First-principles data

Crystal, Space group, Case, Method, Energy to create one oxygen vacancy on a crystal facet [eV]
Tl2SrO4, "Pnma, orthorhombic", element: O, r2SCAN meta-GGA, 0.55
NaFeAs2O7, C2, element: O, r2SCAN+U, 0.87